Q: What does LDA give for a (101)-oriented surface of tetragonal GaCr<sub>4</sub> (space group I4/m) (7.9 Å film) (remark: doubtful: it includes the strain energy of another functional's geometry)?
A: The surface energy is 3.3 J m⁻².

Q: What does r2SCAN+SOC give for a (100)-oriented surface of tetragonal ordered Sr<sub>0.5</sub>Ca<sub>0.5</sub>Si<sub>2</sub> (space group I-4m2) (4.3 Å film) (remark: doubtful: it includes the strain energy of another functional's geometry)?
A: The surface energy is 0.9 J m⁻².

Q: What does r2SCAN give for a (110)-oriented surface of monoclinic In<sub>2</sub>Sc<sub>3</sub>Te<sub>6</sub> (space group C2/m) (5.9 Å film)?
A: The surface energy is 0.4 J m⁻².

Q: What does HSE06 give for a (100)-oriented surface of tetragonal CaKAs (space group P4/nmm) (12.7 Å film)?
A: The surface energy is 0.5 J m⁻².

Q: What does PET-OMAD-S (machine-learned potential) give for the (001) surface of NbRh (space group P2/m) (18.0 Å film)?
A: The surface energy is 2.1 J m⁻².

Task: estimate the LDA (VWN) result for the (100) surface of AgIBr2 (space group C2/m) (7.4 Å film) (remark: doubtful: it includes the strain energy of another functional's geometry).
Answer: surface energy 0.2 J m⁻²

Task: estimate the r2SCAN result for a (110)-oriented surface of Ga-III (9.9 Å film).
Answer: surface energy 0.6 J m⁻²
Experimentally, Ga (Cmce) has a mean surface energy of 0.767 J/m² (283 to 293 K).

Task: estimate the PBEsol result for a (100)-oriented surface of tetragonal CoUP<sub>2</sub> (space group P4/nmm) (7.3 Å film).
Answer: surface energy 1.8 J m⁻²